Task: estimate the r2SCAN+rVV10 result for C13H19Cl2NO (P-1).
Answer: zz component of the O electric-field-gradient tensor in its principal axis system -17.3 ×10²¹ V/m², EFG asymmetry (O) 0.28, O quadrupolar coupling magnitude 10.7 MHz, highest NQR transition frequency for O 3.15 MHz, zz component of the N electric-field-gradient tensor in its principal axis system 2.80 ×10²¹ V/m² and EFG asymmetry (N) 0.81

Q: What does r2SCAN+rVV10 give for C2H5CdN3O5S (P-1)?
A: The zz component of the S electric-field-gradient tensor in its principal axis system is 1.25 ×10²¹ V/m², the EFG asymmetry (S) is 1, the S quadrupolar coupling magnitude is 2.10 MHz and the highest NQR transition frequency for S is 1.21 MHz.

Task: estimate the DFT (r2SCAN) result for ordered LaPdSb0.5As0.5 (P-6m2).
Answer: zz component of the La electric-field-gradient tensor in its principal axis system 0.18 ×10²¹ V/m², EFG asymmetry (La) 0.00, La quadrupolar coupling magnitude 0.888 MHz, highest NQR transition frequency for La 0.190 MHz, zz component of the Sb electric-field-gradient tensor in its principal axis system -6.07 ×10²¹ V/m² and EFG asymmetry (Sb) 0.00

Q: What does DFT (r2SCAN) give for MoCrCo (Imma)?
A: The zz component of the Mo electric-field-gradient tensor in its principal axis system is 0.61 ×10²¹ V/m², the EFG asymmetry (Mo) is 0.05, the Mo quadrupolar coupling magnitude is 0.322 MHz, the highest NQR transition frequency for Mo is 0.097 MHz, the zz component of the Cr electric-field-gradient tensor in its principal axis system is -1.87 ×10²¹ V/m² and the EFG asymmetry (Cr) is 0.42.